Crystal & Space group & Functional & Orientationally averaged effective hole mass (harmonic average) [mₑ] \\
\hline
Al4P3As & Amm2 & r²SCAN & 0.325 \\